Computed values

With r²SCAN ΔSCF on r²SCAN+rVV10 geometries, we obtain for a Se atom (bonded to 2 H, and to Ti of the surface) of intact adsorbed H2Se on bare C54-TiSi2(001) (coverage 0.64 per nm²) (remark: its lab check passed, but had no case like this; the thin slab distorts; the surface is metastable, as it has a lower form; its calibration, in a metal, may not carry over; at best metastable, as a reacted form is lower) a Se 3d5/2 binding energy (referenced to the Fermi level, calibrated to one measured line) of 56.55 eV.